First-principles data

Formula & System & Method & Remark & ΔV_vac relative to the unmodified surface, referenced to the bulk-like potential in the slab interior [eV] \\
\hline
initially clean (10-10) surface of GaN after 1.0 N per nm² have each been replaced by 3 Br & 0.99 nm² surface cell & HSE06//r²SCAN+rVV10 & - & 1.18 \\
(10-10)-oriented β-Si3N4 with HBr adsorbed on its bare surface to an areal density of 2.3 nm⁻² & 1.32 nm² surface cell & RPBE//r²SCAN+rVV10 & a rebuilt layer, which a real surface needn't reach & -0.41 \\